Simulation summary

Within rev-vdW-DF2//r2SCAN+rVV10, bis(tert-butylimido)bis(dimethylamido)molybdenum adsorbed on a full inhibitor layer of ethanol (bound by EtOH + OH* → C2H5O* + H2O; 5.4 per nm²), less one molecule per cell, on amorphous Al2O3 with 7.2 OH per nm² (1.11 nm² cell) (remark: not checked against measurements; crowded by its periodic images; one patch of a glass that a learned potential made; the slab has a lower form) is found to have an E<sub>ads</sub> of the molecule (negative = bound) of -0.89 eV. Within rev-vdW-DF2//r2SCAN+rVV10, tetrakis(ethylmethylamido)hafnium adsorbed on a full inhibitor layer of pyridine (bound by pyridine → pyridine*; 2.5 per nm²) on bare (0001) face of ruthenium (1.57 nm² surface unit cell) (remark: not checked against measurements; the inhibitors move aside, over an unknown barrier) is found to have an E<sub>ads</sub> of the molecule (negative = bound) of -0.17 eV. 1,2,4-triazole adsorbed on non-crystalline SiO<sub>2</sub> with 4.1 surface OH groups per square nanometer (1.45 nm² surface unit cell) was studied in optB88-vdW//r2SCAN+rVV10 (remark: not checked against measurements; one patch of a glass that a learned potential made; the slab has a lower form), where its E<sub>ads</sub> of the molecule (negative = bound) equals -1.33 eV. Within HSE06-D3(BJ)//r2SCAN+rVV10, MoCl5 adsorbed on a full inhibitor layer of butanethiol (bound by BuSH + OH* → C4H9S* + H2O; 3.0 per nm²) on hydroxylated m-ZrO<sub>2</sub>(-111) with 4.5 bridging OH/nm² (1.33 nm² surface unit cell) (remark: not checked against measurements) is found to have an E<sub>ads</sub> of the molecule (negative = bound) of -2.66 eV. Within rev-vdW-DF2//r2SCAN+rVV10, MoO2Cl2 adsorbed on a full inhibitor layer of benzotriazole (bound by benzotriazole → C6H5N3*; 2.0 per nm²), less one molecule per cell, on bare (110) face of molybdenum (1.54 nm² surface unit cell) (remark: not checked against measurements) is found to have an E<sub>ads</sub> of the molecule (negative = bound) of -4.46 eV. MoO2Cl2 adsorbed on a full inhibitor layer of bis(dimethylamino)dimethylsilane (bound by SiMe2(NMe2)2 + 2 H* → SiC4H13N* + C2H7N; 2.0 per nm²) on amorphous WO3 with 4.1 OH per nm² (a model of tungsten's native oxide) (1.46 nm² cell) was studied in optB88-vdW//r2SCAN+rVV10 (remark: not checked against measurements; one patch of a glass that a learned potential made; other bonds change too), where its E<sub>ads</sub> of the molecule (negative = bound) equals -0.93 eV. Bis(ethylcyclopentadienyl)ruthenium adsorbed on a full inhibitor layer of 3-hexyne (bound by hexyne + H* → C6H11*; 2.7 per nm²), less one molecule per cell, on amorphous TiO2 with 4.1 OH per nm² (1.46 nm² cell) was studied in rev-vdW-DF2//r2SCAN+rVV10 (remark: not checked against measurements; one patch of a glass that a learned potential made), where its E<sub>ads</sub> of the molecule (negative = bound) equals -0.95 eV. Within rev-vdW-DF2//r2SCAN+rVV10, methoxo(methyl)bis(methylcyclopentadienyl)hafnium adsorbed on a full inhibitor layer of ethanol (bound by EtOH → C2H5O* + ½ H2; 6.7 per nm²) on bare (110) face of tungsten (1.48 nm² surface unit cell) (remark: not checked against measurements) is found to have an E<sub>ads</sub> of the molecule (negative = bound) of -0.64 eV.